r²SCAN+rVV10 gives H-covered Ni(111) at a coverage of 14.4 H atoms/nm², starting from the clean surface (0.62 nm² surface cell) (remark: from a provisional projection) an average ICOHP between an added H atom in an fcc hollow and its 3 bonded Ni neighbors of -1.52 eV and an average H-Ni bond order (ICOBI) for added H at an fcc hollow site bonded to 3 Ni of 0.21.